compound, space group, case, method, remark, heat of formation [eV per atom], lab value
YFe, P63/mmc, -, WC, -, 0.05, -
WHfSi3C5, P3m1, -, RPA@r2SCAN, -, 0.09, -
Sr-Ag-Al compound SrAgAl, "P-62m, #189", -, PET-MAD-S 1.6 (machine-learned potential), -, -0.28, -
ordered TaTe1.25S0.75, "Cm, #8", -, DFT-HSE06, doubtful: it includes the strain energy of another functional's geometry, -0.72, -
Pb4ZnS4Te, I4/m, -, mBEEF, doubtful: it includes the strain energy of another functional's geometry, -0.44, -
Sc3ZnO (scandium zinc oxide), "Cmcm, #63", -, DFT-PBEsol, -, -1.44, -
NiV2O6 (nickel vanadium oxide), "Cmmm, #65", -, DFT-r2SCAN, -, -2.18, -
Mn-Pd compound Mn3Pd5, "P2/m, #10", -, MACE-MPA-0 (machine-learned potential), -, -0.27, -
CP2OSe2, P212121, -, MS1, doubtful: it includes the strain energy of another functional's geometry, 0.49, -
B3P2As, "Pmm2, #25", -, PET-OMat-S (machine-learned potential), -, -0.27, -
Co-Al compound CoAl, "P213, #198", -, DFT-PBEsol, -, -0.41, "CoAl (CsCl type, Pm-3m): formation enthalpy -26.4 kcal/mol"
Cs3Au2Cl3IBr, I-4m2, -, DFT-HSE06, -, -1.21, -
BeZnGe2N4, "Aem2, #39", -, DFT-HSE06, doubtful: two programs disagree under PBEsol, -0.42, -
BaGa2B2O7, "R32, #155", -, PBEsol+D3(BJ), doubtful: it includes the strain energy of another functional's geometry, -2.29, -
Ni-Ag-Al compound Ni4AgAl5, "P4/mmm, #123", -, DFT-PBEsol, -, -0.57, -
HfPtVS6 (hafnium platinum vanadium sulfide), "P312, #149", -, r2SCAN+D3(BJ), -, -1.07, -
Rh3Te2, R32, -, PET-OMat-S (machine-learned potential), -, -0.21, -
C11H15AgCl2N2O2, "P1, #1", -, DFT-PBEsol, doubtful: it includes the strain energy of another functional's geometry, -0.23, -
Ti4SnC2Se, "P-6m2, #187", -, DFT-r2SCAN, -, -1.04, -
V-Cu-Ga compound V2CuGa, "Ama2, #40", -, RPA@r2SCAN, -, -0.01, -
TiWGe (titanium tungsten germanide), "P4/nmm, #129", -, DFT (LDA), doubtful: it includes the strain energy of another functional's geometry, -0.34, -
AgGa2S3Cl, Cm, -, DFT (LDA), doubtful: it includes the strain energy of another functional's geometry, -0.73, -
Rh-Pt compound RhPt5, "P4/mmm, #123", -, DFT-r2SCAN, -, -0.01, -
AuPt2CoGe2 (gold platinum cobalt germanide), "P-6m2, #187", -, DFT-PBEsol, -, 0.00, -
NaCuH2S2, Pm, -, DFT-PBEsol, -, -0.42, -
SnSTe, "Pm, #6", Pm atomic arrangement with 63% mixed pairs, MACE-MPA-0 (machine-learned potential), doubtful: it includes the strain energy of another functional's geometry, -0.22, -
Nb5RuGe2 (niobium ruthenium germanide), "P-4m2, #115", -, OFR2, doubtful: it includes the strain energy of another functional's geometry, -0.39, -
La4PbAsTe2, "P2/m, #10", -, MACE-MPA-0 (machine-learned potential), -, -1.39, -
Ta-Ti-Pt-Al compound TaTiPtAl3, "P-3m1, #164", P-3m1 atomic arrangement with 62% mixed pairs, rSCAN, doubtful: it includes the strain energy of another functional's geometry, -0.71, -
Sc-Co-Zn compound ScCoZn, "Imma, #74", -, MS-B86bl, doubtful: it includes the strain energy of another functional's geometry, -0.29, -
InSnAs (indium tin arsenide), "I4mm, #107", -, DFT-PBEsol, -, 0.04, -
Föppl-structure LiO, -, P63/mmc before relaxation, MS2, -, -1.48, "formation enthalpy -634.3 kJ/mol for Li2O2, or -1.644 eV/atom (298.15 K)"